Formula  Space group  System  Theory  Remark  Result
V3C2Si  P63/mmc, hexagonal  neutral C-site vacancy, 48-atom supercell  LDA  -  average DOS within approximately ±0.4 eV of the Fermi level 0.668 states/eV per atom
Ti5Sn2  C2/m  V substituting for Ti (site 1 of 3), 1 in 20  HISS  -  average DOS within approximately ±0.4 eV of the Fermi level 0.282 states/eV per atom; spin polarisation of the electronic states near the Fermi level 10.75 %; net spin magnetisation per cell 3.374 Bohr magnetons; largest on-site spin moment 2.749 Bohr magnetons
LiIrBi2O6  R3  Si substituting for Bi (site 2 of 2), 1 in 6  r2SCAN+SOC  -  average DOS within approximately ±0.4 eV of the Fermi level 0.348 states/eV per atom
rock-salt ScN  Fm-3m  La substituting for Sc, 1 in 16  PBEsol  -  average DOS within approximately ±0.4 eV of the Fermi level 0.068 states/eV per atom
Cu7In6  R-3m  -  HSE06  -  average DOS within approximately ±0.4 eV of the Fermi level 0.250 states/eV per atom
AlTa2Zr3C2  P3m1, trigonal  Cd-for-Al substitution, 1-in-4 replacement  HSE06  -  average DOS within approximately ±0.4 eV of the Fermi level 0.503 states/eV per atom
ordered Hf2.5Ti2.5Ge3  Amm2, orthorhombic  neutral Hf-site vacancy (next to 5 Ge, 5 Hf and 5 Ti), 32-atom supercell  SG4  -  average DOS within approximately ±0.4 eV of the Fermi level 0.637 states/eV per atom
PtCa2Ge3  P6/mmm, hexagonal  Na-for-Ca substitution (next to 8 Ge and 4 Pt), 1-in-8 replacement  HSEsol  -  average DOS within approximately ±0.4 eV of the Fermi level 0.223 states/eV per atom
W3Ta3C2N4  P3m1, trigonal  -  r2SCAN+D3(BJ)+SOC  -  average DOS within approximately ±0.4 eV of the Fermi level 0.169 states/eV per atom
Zr2HfScN4  P2/m, monoclinic  -  PBEsol  -  average DOS within approximately ±0.4 eV of the Fermi level 0.278 states/eV per atom
WMo4Ni  P-1  -  HISS  -  average DOS within approximately ±0.4 eV of the Fermi level 0.576 states/eV per atom
NiIrY2B2N2  P-4m2, tetragonal  neutral Y self-interstitial, 32-atom supercell  PBEsol  -  average DOS within approximately ±0.4 eV of the Fermi level 0.299 states/eV per atom
VTi3C3  Cmcm, orthorhombic  Ta-for-Ti substitution (site 2 of 2), 1-in-12 replacement  r2SCAN  -  average DOS within approximately ±0.4 eV of the Fermi level 0.407 states/eV per atom
NiCo4Fe3B4  Cmm2, orthorhombic  -  PBEsol  -  average DOS within approximately ±0.4 eV of the Fermi level 0.893 states/eV per atom; spin polarisation of the electronic states near the Fermi level -34.20 %; largest on-site spin moment 1.861 Bohr magnetons
AlB2-type HfB2  P6/mmm  Cr substituting for Hf, 25% Cr  rSCAN  -  average DOS within approximately ±0.4 eV of the Fermi level 0.313 states/eV per atom
VNb2O6  P42/mnm, tetragonal  -  PBEsol+U  not the ground state  average DOS within approximately ±0.4 eV of the Fermi level 0.182 states/eV per atom; spin polarisation of the electronic states near the Fermi level 61.78 %; largest on-site spin moment 2.456 Bohr magnetons